An O atom (bonded to 2 In and 1 Ga; to 1 In and 2 Ga without the defect; 3.20 Å from the defect) at an O vacancy (charge 0; the missing O was bonded to 1 In, 1 Ga and 2 Zn; nearest metals Zn at 1.5 Å, Ga at 2.0 Å, Zn at 2.3 Å, In at 2.9 Å and Ga at 3.3 Å) in amorphous InGaZnO4 was studied in r2SCAN (remark: such values missed their lab check; a learned potential made the glass), where its NQCC C_Q for ¹⁷O equals 5.34 MHz and its quadrupolar asymmetry parameter η_Q equals 0.36.